First-principles data

With r2SCAN, we obtain for Rb2Np3ZrO12 in R-3m an electron density-of-states effective mass of 4.0 m_0, a N_C (300 K) of 2e+20 cm^-3, an energy offset of the next same-spin conduction band of 0.03 eV, a hole density-of-states effective mass of 23 m_0, a hole effective density of states (Nv) at 300 K of 2.7e+21 cm^-3 and an energy separation to the next valence band of the same spin of 0.00 eV.